First-principles data

Compound & Symmetry & Method & Remark & Result \\
\hline
LaMnRhO4 & P-1 & r2SCAN+U & the magnetic order is undecided & maximum atomic magnetic moment μ$_{max}$ 4.18 Bohr magnetons; magnetisation μ$_{0M}$ 0.32 T; unsigned degree of spin polarisation at E$_{F}$ 16 %; FM stabilisation energy against the most favourable competing order -3 meV per magnetic atom \\
CsRb3MgCr3Cl12 & R-3 & r2SCAN+rVV10 & - & maximum atomic magnetic moment μ$_{max}$ 3.45 Bohr magnetons; magnetisation μ$_{0M}$ 0.28 T; FM stabilisation energy against the most favourable competing order 37 meV per magnetic atom \\
Ti2Co3IrIn2 & Pn-3m & DFT (PBEsol) & - & maximum atomic magnetic moment μ$_{max}$ 0.78 Bohr magnetons; magnetisation μ$_{0M}$ 0.21 T; unsigned degree of spin polarisation at E$_{F}$ 88 %; FM stabilisation energy against the most favourable competing order 6 meV per magnetic atom \\
Ni$_{4}$Al$_{2}$O$_{7}$ & P$\bar{3}$m1, #164 & r2SCAN+U+rVV10 & - & maximum atomic magnetic moment μ$_{max}$ 1.68 Bohr magnetons; magnetisation μ$_{0M}$ 0.00 T; FM stabilisation energy against the most favourable competing order -83 meV per magnetic atom \\
VSiF$_{7}$ & P$\bar{1}$, #2 & r2SCAN+U+rVV10 & - & maximum atomic magnetic moment μ$_{max}$ 1.53 Bohr magnetons; magnetisation μ$_{0M}$ 0.00 T; FM stabilisation energy against the most favourable competing order -13 meV per magnetic atom \\
CoSnF$_{7}$ & R$\bar{3}$, #148 & r2SCAN+U+rVV10 & - & maximum atomic magnetic moment μ$_{max}$ 2.97 Bohr magnetons; magnetisation μ$_{0M}$ 0.00 T; FM stabilisation energy against the most favourable competing order -2 meV per magnetic atom \\
CrBi$_{3}$As & Cc, #9 & r2SCAN+rVV10 & - & maximum atomic magnetic moment μ$_{max}$ 3.36 Bohr magnetons; magnetisation μ$_{0M}$ 0.00 T; unsigned degree of spin polarisation at E$_{F}$ 0.00 %; FM stabilisation energy against the most favourable competing order -30 meV per magnetic atom \\
ZnCr$_{2}$TiN$_{2}$ & P6$_{3}$/mmc, #194 & DFT (r2SCAN) & - & maximum atomic magnetic moment μ$_{max}$ 2.24 Bohr magnetons; magnetisation μ$_{0M}$ 0.00 T; unsigned degree of spin polarisation at E$_{F}$ 0.00 %; FM stabilisation energy against the most favourable competing order -43 meV per magnetic atom \\
AgTaSb$_{2}$Te$_{6}$ & P$\bar{3}$, #147 & r2SCAN+rVV10 & the magnetic order is undecided & maximum atomic magnetic moment μ$_{max}$ 0.34 Bohr magnetons; magnetisation μ$_{0M}$ 0.00 T; unsigned degree of spin polarisation at E$_{F}$ 0.00 %; FM stabilisation energy against the most favourable competing order -3 meV per magnetic atom \\
Hf$_{6}$V$_{2}$Ge & Amm2, #38 & DFT (r2SCAN) & - & maximum atomic magnetic moment μ$_{max}$ 1.52 Bohr magnetons; magnetisation μ$_{0M}$ 0.00 T; unsigned degree of spin polarisation at E$_{F}$ 0.00 % \\
Ni$_{2}$MoS$_{5}$ & P2$_{1}$/m, #11 & r2SCAN+rVV10 & - & maximum atomic magnetic moment μ$_{max}$ 0.75 Bohr magnetons; magnetisation μ$_{0M}$ 0.01 T; unsigned degree of spin polarisation at E$_{F}$ 51 % \\
Lu$_{2}$NiO$_{4}$ & Pnma, #62 & r2SCAN+U & the magnetic order is undecided & maximum atomic magnetic moment μ$_{max}$ 1.68 Bohr magnetons; magnetisation μ$_{0M}$ 0.00 T; FM stabilisation energy against the most favourable competing order 0.0 meV per magnetic atom \\